Calculated properties

CoI3 (R-3) by rVV10 => lowest q = 0 optical phonon frequency ν$_{opt}$ (minus sign if imaginary) 58.32 cm-1
B2 CoGa (Pm-3m), +2% biaxial strain in the (111) plane by GGA-PBEsol => lowest q = 0 optical phonon frequency ν$_{opt}$ (minus sign if imaginary) 214.8 cm-1
InAu$_2$Sb (Pmmm, orthorhombic) by DFT-LDA => lowest q = 0 optical phonon frequency ν$_{opt}$ (minus sign if imaginary) 13.07 cm-1
GaAl$_3$N$_3$P (Amm2, orthorhombic) by GGA-PBEsol => lowest q = 0 optical phonon frequency ν$_{opt}$ (minus sign if imaginary) 94.80 cm-1